First-principles data

Crystal & Symmetry & System & Theory & Remark & Result & measured \\
\hline
tetragonal AlNi6Zr & P4/mmm & 4 GPa & DFT-r2SCAN & without LO-TO splitting & maximum zone-center phonon frequency (no LO-TO splitting) 352 cm⁻¹ & - \\
rhombohedral Al2Ca3Te6 & R3 & - & mTASK & - & hole effective mass (harmonic mean over directions) 1.580 m0 & - \\
tetragonal BCl & P42/nmc & 1 GPa & DD-RSH-CAM & - & computed band gap 5.74 eV & - \\
tetragonal AlCu2Ti3 & P4/mmm & - & rSCAN & - & electronic density of states near the Fermi level (within about 0.2 eV) 0.993 states/eV per atom & - \\
Hf2S & P63/mmc & -1.5% biaxial strain in the (0001) plane & rSCAN & - & V/N 18.9 Å³/atom & - \\
cubic AuLi2Si & F-43m & - & DFT-PBEsol & - & electron-phonon coupling constant λ 0.413; mean free path of electrons at 300 K 11.40 nm & - \\
orthorhombic ordered In0.8Al0.2N & Imm2 & - & PET-MAD-S 1.6 (machine-learned potential) & - & arithmetic mean of the Voigt and Reuss shear moduli 65.80 GPa; modulus of elasticity (Hill average) 172.0 GPa; highest Γ-point phonon frequency of the simulation cell 684.4 cm⁻¹; Poisson's ratio (Hill) 0.307; hardness (Vickers, empirical estimate) 9.936 GPa; polycrystalline longitudinal sound velocity 6.072 km/s & - \\
trigonal Hg5MgS2Te4 & P3m1 & 6 GPa & DFT-PBEsol & - & V/N 27.9 Å³/atom & - \\
tetragonal ZnNiTi4 & P4/mmm & - & BEEF-vdW & - & V/N 15.6 Å³/atom & - \\
rhombohedral Ga2Ag2Se3Te & R3m & - & rVV10 & - & E_f -0.05 eV atom⁻¹ & - \\
orthorhombic GeH3Cl & Cmc21 & 4.5 GPa & rev-vdW-DF2 & - & V/N 12.6 Å³/atom & - \\
monoclinic Ca2P2O7 & C2/m & - & DD-RSH-CAM & - & computed band gap 9.67 eV & Ca2P2O7 (phase not stated): optical gap = 8.3 eV \\